DFT results

zinc-blende SiGe (space group F-43m), Ni on Si's site, an ordered alloy, net spin 1 μB at charge +1 and 2 μB at charge 0; HISS (remark: the same atoms are lower as another defect; the spin is unsure); configuration coordinate displacement ΔQ for the +1/0 transition: 2.69 amu^½ Å; maximum atomic displacement between charge states +1 and 0: 0.19 angstrom
baddeleyite-type HfO2, Ir at an interstitial site (Ir_i), total magnetic moment 2 μB for q = +5 and 1 μB for q = +4; hybrid DFT (HSE06) (remark: an unsure charge correction); configuration coordinate displacement ΔQ for the +5/+4 transition: 2.35 amu^½ Å; maximum atomic displacement between charge states +5 and +4: 0.13 angstrom
α-quartz SiO2, Os substituting for Si (Os_Si), total magnetic moment 3 μB for q = -1 and 2 μB for q = -2, metastable configuration at q = -1; DFT (r2SCAN); configuration coordinate displacement ΔQ for the -1/-2 transition: 5.56 amu^½ Å; maximum atomic displacement between charge states -1 and -2: 0.46 angstrom
beta-Si3N4 (space group P63/m), O on N's site, on the N site with 3 Si neighbours at a mean 1.74 Å, net spin 1 μB at charge -2 and 0 μB at charge -3, in a metastable form at charge -2; HISS (remark: it has rearranged away from the named sites; one charge is never the lowest (negative U)); configuration coordinate displacement ΔQ for the -2/-3 transition: 1.47 amu^½ Å; maximum atomic displacement between charge states -2 and -3: 0.19 angstrom
InGaZnO4 (space group P2/m), complex of Mg substituting for Zn and an O vacancy defect (Mg_Zn–Vac_O), cation-ordered cell, O site with 3 In + 1 Zn neighbours and average bond length 2.12 Å, M = 0 μB at charge +2, M = 1 μB at charge +1; DFT (r2SCAN) (remark: one charge is never the lowest (negative U); the pair isn't bound at some charges); configuration coordinate displacement ΔQ for the +2/+1 transition: 5.92 amu^½ Å; maximum atomic displacement between charge states +2 and +1: 0.45 angstrom
beta-Ga2O3 (space group C2/m), vacancy of Ga, on the Ga site with 4 O neighbours at a mean 1.84 Å, net spin 2 μB at charge +1 and 1 μB at charge 0; hybrid DFT (HSE06) (remark: the same atoms are lower as another defect; one charge is never the lowest (negative U)); configuration coordinate displacement ΔQ for the +1/0 transition: 3.17 amu^½ Å; maximum atomic displacement between charge states +1 and 0: 0.29 angstrom
diamond cubic Si (space group Fd-3m), Bi on Si's site next to a vacancy of Si, net spin 1 μB at charge 0 and 2 μB at charge -1; DFT (r2SCAN) (remark: the spin is unsure; may be a broken-symmetry spin state); configuration coordinate displacement ΔQ for the 0/-1 transition: 1.82 amu^½ Å; maximum atomic displacement between charge states 0 and -1: 0.13 angstrom
β-SiC, Si vacancy defect (Vac_Si), total magnetic moment 0 μB for q = 0 and 1 μB for q = -1, metastable configuration at q = -1; DFT (r2SCAN) (remark: the spin is unsure; may be a broken-symmetry spin state); configuration coordinate displacement ΔQ for the 0/-1 transition: 0.65 amu^½ Å; maximum atomic displacement between charge states 0 and -1: 0.05 angstrom
wurtzite GaN (space group P63mc), Co on Ga's site, net spin 5 μB at charge +1 and 4 μB at charge 0; HISS; configuration coordinate displacement ΔQ for the +1/0 transition: 0.95 amu^½ Å; maximum atomic displacement between charge states +1 and 0: 0.05 angstrom